the splitting of a free BiCl<sub>3</sub> molecule into neutral BiCl<sub>2</sub> and Cl fragments was studied in PBE0-D3(BJ)//ωB97X-D3(BJ) (remark: not checked against measurements), where its BDE(0 K) equals 3.09 eV. Within CCSD(T)//ωB97X-D3(BJ), the gas-phase dissociation Nb(O)H3 → Nb(O)H2 + H (remark: not checked against measurements; some of this molecule's thresholds have a large triples correction) is found to have a BDE(0 K) of 2.96 eV. the gas-phase dissociation Te(OH)(OMe) → Te(OMe) + OH was studied in r2SCAN-D4//ωB97X-D3(BJ) (remark: not checked against measurements), where its BDE(0 K) equals 2.76 eV. Within r2SCAN-D4//ωB97X-D3(BJ), Ga(OH<sub>2</sub>) → Ga + H<sub>2</sub>O (gas phase) (remark: not checked against measurements) is found to have a BDE(0 K) of 0.24 eV. the dissociation of gaseous SiCl<sub>3</sub>(NH<sub>3</sub>) into SiCl<sub>3</sub> and NH<sub>3</sub> was studied in ωB97M-V//ωB97X-D3(BJ) (remark: not checked against measurements), where its BDE(0 K) equals 0.34 eV. Within r2SCAN-D4//ωB97X-D3(BJ), the unimolecular decomposition of RuF₃(NH₂)(g) to RuF₂(NH₂)(g) and F(g) (remark: not checked against measurements; a ground state's spin is unsure) is found to have a BDE(0 K) of 4.07 eV. the gas-phase dissociation MgF(OH) → MgF + OH was studied in B2GP-PLYP-D3(BJ)//ωB97X-D3(BJ) (remark: not checked against measurements), where its BDE(0 K) equals 4.59 eV. the splitting of a free IrOCl<sub>2</sub> molecule into neutral IrOCl and Cl fragments was studied in B2GP-PLYP-D3(BJ)//ωB97X-D3(BJ) (remark: not checked against measurements), where its BDE(0 K) equals 2.90 eV. Within PBE0-D3(BJ)//ωB97X-D3(BJ), the gas-phase dissociation AlCl2(dmae) → AlCl2 + dmae (dmae: 2-dimethylaminoethoxo) (remark: not checked against measurements) is found to have a BDE(0 K) of 5.80 eV. the splitting of a free ZrCl<sub>3</sub> molecule into neutral ZrCl<sub>2</sub> and Cl fragments was studied in CCSD(T)//ωB97X-D3(BJ) (remark: not checked against measurements), where its BDE(0 K) equals 5.28 eV. the gas-phase dissociation BH3(py) → BH3 + pyridine (py: pyridine) was studied in r2SCAN-D4//ωB97X-D3(BJ) (remark: not checked against measurements), where its BDE(0 K) equals 1.49 eV. Within B2GP-PLYP-D3(BJ)//ωB97X-D3(BJ), the gas-phase dissociation SnMe(OH)2 → Sn(OH)2 + CH3 (remark: not checked against measurements) is found to have a BDE(0 K) of 0.68 eV. the gas-phase dissociation Zr(NHMe)4 → Zr(NHMe)3 + NHMe was studied in r2SCAN-D4//ωB97X-D3(BJ) (remark: not checked against measurements), where its BDE(0 K) equals 3.66 eV. the gas-phase dissociation GaCl3(C2H4) → GaCl2(C2H4) + Cl was studied in B2GP-PLYP-D3(BJ)//ωB97X-D3(BJ) (remark: not checked against measurements), where its BDE(0 K) equals 4.13 eV. Within B2GP-PLYP-D3(BJ)//ωB97X-D3(BJ), the dissociation of gaseous WF<sub>3</sub>(OH) into WF<sub>3</sub> and OH (remark: not checked against measurements; a ground state's spin is unsure) is found to have a BDE(0 K) of 4.65 eV. the gas-phase dissociation Si(OMe)3(StBu) → Si(OMe)2(StBu) + OCH3 was studied in PBE0-D3(BJ)//ωB97X-D3(BJ) (remark: not checked against measurements), where its BDE(0 K) equals 4.85 eV. Within PBE0-D3(BJ)//ωB97X-D3(BJ), the gas-phase dissociation MoBr(CO)2 → MoBr(CO) + CO (remark: not checked against measurements; a ground state's spin is unsure) is found to have a BDE(0 K) of 1.45 eV. Within r2SCAN-D4//ωB97X-D3(BJ), the gas-phase dissociation BH2Et → BHEt + H (remark: not checked against measurements) is found to have a BDE(0 K) of 4.22 eV. the gas-phase dissociation TeOF → TeO + F was studied in ωB97M-V//ωB97X-D3(BJ) (remark: not checked against measurements), where its BDE(0 K) equals 3.69 eV. the dissociation of gaseous Sb(NH<sub>2</sub>)<sub>3</sub> into Sb(NH<sub>2</sub>)<sub>2</sub> and NH<sub>2</sub> was studied in B2GP-PLYP-D3(BJ)//ωB97X-D3(BJ) (remark: not checked against measurements), where its BDE(0 K) equals 2.89 eV. Within ωB97M-V//ωB97X-D3(BJ), the splitting of a free CH<sub>2</sub>ClBr molecule into neutral CH<sub>2</sub>Cl and Br fragments (remark: not checked against measurements) is found to have a BDE(0 K) of 2.65 eV. the dissociation of gaseous LaH<sub>2</sub>(OH) into LaH<sub>2</sub> and OH was studied in PBE0-D3(BJ)//ωB97X-D3(BJ) (remark: not checked against measurements), where its BDE(0 K) equals 5.26 eV. Within B2GP-PLYP-D3(BJ)//ωB97X-D3(BJ), gas-phase W(OH)₃ fragmentation yielding W(OH)₂ and OH (remark: not checked against measurements; a ground state's spin is unsure) is found to have a BDE(0 K) of 4.20 eV. the splitting of a free SiF(SH) molecule into neutral Si(SH) and F fragments was studied in r2SCAN-D4//ωB97X-D3(BJ) (remark: not checked against measurements), where its BDE(0 K) equals 6.01 eV. the gas-phase dissociation MoMe(CO)3 → Mo(CO)3 + CH3 was studied in ωB97M-V//ωB97X-D3(BJ) (remark: not checked against measurements), where its BDE(0 K) equals 1.76 eV. the gas-phase dissociation CrO2(NH2)2 → CrO2(NH2) + NH2 was studied in r2SCAN-D4//ωB97X-D3(BJ) (remark: not checked against measurements; the double hybrid and the other functionals disagree; a structure keeps a stray imaginary mode), where its BDE(0 K) equals 2.91 eV. the splitting of a free GeCl<sub>2</sub>I molecule into neutral GeCl<sub>2</sub> and I fragments was studied in PBE0-D3(BJ)//ωB97X-D3(BJ) (remark: not checked against measurements), where its BDE(0 K) equals 0.94 eV. the gas-phase dissociation GeF4(NHMe2) → GeF3(NHMe2) + F was studied in ωB97M-V//ωB97X-D3(BJ) (remark: not checked against measurements), where its BDE(0 K) equals 5.28 eV. the splitting of a free SOCl<sub>2</sub> molecule into neutral SCl<sub>2</sub> and O fragments was studied in PBE0-D3(BJ)//ωB97X-D3(BJ) (remark: not checked against measurements), where its BDE(0 K) equals 4.39 eV. Within PBE0-D3(BJ)//ωB97X-D3(BJ), the gas-phase dissociation CuHF → CuF + H (remark: not checked against measurements) is found to have a BDE(0 K) of 1.93 eV. Within B2GP-PLYP-D3(BJ)//ωB97X-D3(BJ), the gas-phase dissociation IrH2F2 → IrH2F + F (remark: not checked against measurements) is found to have a BDE(0 K) of 4.11 eV. Within ωB97M-V//ωB97X-D3(BJ), the gas-phase dissociation ZrCp(NMe2)3 → Zr(NMe2)3 + Cp (remark: not checked against measurements) is found to have a BDE(0 K) of 4.20 eV.